Simulation summary

1. Ba3SrNb2O9 (P-3m1): r2SCAN lowest optical-branch frequency at the BZ center (negative for an imaginary mode) -88.70 cm^-1, average ε_∞ 4.226, directionally averaged long-wavelength refractive index 2.056, optical birefringence (extraordinary minus ordinary) -0.082
2. BaSrCl2Br2 (P4mm): HSE06 theoretical bandgap energy 5.36 eV
3. ZnGa2SnAs4 (I-42m): PET-OMat-S (machine-learned potential) (remark: without LO-TO splitting) highest-frequency Γ mode without LO–TO splitting 238 cm^-1
4. barium yttrium oxide (BaY2O4) (Cmcm), constrained to the BaLa2O4 lattice: HSE06 theoretical bandgap energy 4.53 eV